individual Cu ad-atom on Cu(100) whose topmost layer has one in four atoms replaced by Mn by PBEsol (remark: the same calculation in r2SCAN+rVV10 missed its lab check on metal adatoms; the added element's arrangement is assumed) → adsorption energy relative to the free atom (negative = bound) -3.415 eV
a single Mo adatom on two layers of pseudomorphic Ag on Ru(0001) by r2SCAN+rVV10 (remark: this method missed its lab check on metal adatoms; a lower site may have been missed; the adatom is metastable, as it's lower once it enters or rearranges the surface; the added element's arrangement is assumed) → adsorption energy relative to the free atom (negative = bound) -2.034 eV
O adatom on W(110) by PBEsol (remark: not checked against measurements) → adsorption energy relative to the free atom (negative = bound) -7.731 eV
lone Ru adatom on the Cr-alloyed Mo(110) surface, with Cr in 25% of top-layer sites by PBEsol (remark: the same calculation in r2SCAN+rVV10 missed its lab check on metal adatoms; the added element's arrangement is assumed) → adsorption energy relative to the free atom (negative = bound) -7.469 eV